Calculations on a neutral Cu interstitial in Ba2ZrSnO6 in P4/mmm (30-atom cell, from the pure elements) with PBE (remark: doubtful: it includes the strain energy of another functional's geometry) yield an energy of formation of 5.35 eV.

Calculations on a neutral O interstitial in Sc4InN5 in C2/m (30-atom cell, from the pure elements) with PBE+rVV10L (remark: doubtful: it includes the strain energy of another functional's geometry) yield an energy of formation of 0.68 eV.

With AM05, we obtain for a neutral germanium-site vacancy in C2GeSi2Sn in P3m1 (24-atom supercell, referenced to the pure elements) (remark: doubtful: it includes the strain energy of another functional's geometry) an energy of formation of 0.33 eV.

Calculations on a neutral sulfur-site vacancy in BaS2 (barium disulfide) in C2/c (24-atom simulation cell, S-rich chemical potentials) with r2SCAN yield an energy of formation of 0.96 eV.

Calculations on a neutral carbon-site vacancy (site 2 of 2) in Al2C3Zr5 in C2/m (30-atom supercell, referenced to the pure elements) with PBEsol yield an energy of formation of 3.09 eV.

Calculations on neutral antisite titanium on the antimony sublattice in half-Heusler titanium cobalt antimonide (24-atom supercell, referenced to the pure elements) with PET-OMat-S (machine-learned potential) yield an energy of formation of 2.34 eV.

With PBE, we obtain for a neutral zirconium-site vacancy (site 1 of 3) in HfN6Zr5 in P-6m2 (36-atom supercell, referenced to the pure elements) an energy of formation of 3.92 eV.

With PET-OMAD-S (machine-learned potential), we obtain for a neutral Ba interstitial in Ba7Ga4As9 in Pmmn (40-atom cell, from the pure elements) an energy of formation of 0.75 eV.

Calculations on a neutral Se-on-Ge antisite in GeSb2Se4 in R3m (28-atom cell, from the pure elements) with rev-vdW-DF2 yield an energy of formation of 1.19 eV.

With r2SCAN, we obtain for a neutral C interstitial in hcp Ru in P63/mmc (36-atom cell, from the pure elements) (remark: doubtful) an energy of formation of 1.87 eV.

With r2SCAN, we obtain for a neutral molybdenum-site vacancy in 2H-molybdenum diselenide (24-atom simulation cell, Mo-rich chemical potentials) (remark: doubtful: it includes the strain energy of another functional's geometry) an energy of formation of 5.60 eV.

Calculations on a neutral yttrium-site vacancy in AlN4ScY2 in R-3m (32-atom supercell, referenced to the pure elements) with PET-OMat-S (machine-learned potential) yield an energy of formation of 7.81 eV.

Calculations on a neutral silicon-site vacancy in EuGe2-type calcium disilicide in P-3m1 (27-atom simulation cell, Ca-rich chemical potentials) with PBEsol yield an energy of formation of 0.45 eV.

With r2SCAN, we obtain for a neutral nitrogen-site vacancy (site 8 of 8) in ordered Si2.5Ge0.5N4 in Pm (28-atom supercell, referenced to the pure elements) (remark: doubtful: it includes the strain energy of another functional's geometry) an energy of formation of 6.24 eV.

With PBEsol, we obtain for a neutral In interstitial in InCu7O4 in C2/m (36-atom cell, from the pure elements) an energy of formation of 0.94 eV.

With PBEsol, we obtain for a neutral indium-site vacancy (4-fold site) in Al4In2N5P in P3m1 (36-atom supercell, referenced to the pure elements) an energy of formation of 5.11 eV.